Calculated properties

[DFT (LDA)] Mg2Al3B10 (P6/mmm), Ga substituting for Al (site 1 of 2), 16.7% Ga: electronic density of states near the Fermi level (within about 0.4 eV) = 0.125 states/eV per atom
[OFR2] monoclinic Au4Cu (C2/m): electronic density of states near the Fermi level (within about 0.4 eV) = 0.290 states/eV per atom
[DFT-HSE06] trigonal Ta5WAl2C4 (P-3m1), Ta_{i}^{0} center, cell size N_atoms = 48 (remark: doubtful: the cells may differ in a second way, such as a distortion that only some of them made, so their differences needn't come from the stated change): electronic density of states near the Fermi level (within about 0.4 eV) = 0.239 states/eV per atom
[WC] tetragonal Ti2Ag (I4/mmm): electronic density of states near the Fermi level (within about 0.4 eV) = 0.827 states/eV per atom
[GAM] cubic Zr6AuGa (Pm-3): electronic density of states near the Fermi level (within about 0.4 eV) = 1.008 states/eV per atom
[DFT-PBEsol] tetragonal Ca4Cu (P-421c), Zn_{Cu} center, dopant: Zn, 25%: electronic density of states near the Fermi level (within about 0.4 eV) = 0.967 states/eV per atom
[DFT (LDA)] tetragonal titanium trialuminide (I4/mmm): electronic density of states near the Fermi level (within about 0.4 eV) = 0.389 states/eV per atom
[DFT-r2SCAN] corundum-type Ti2O3 (R-3c), Re substituting for Ti, 1 in 16: electronic density of states near the Fermi level (within about 0.4 eV) = 0.457 states/eV per atom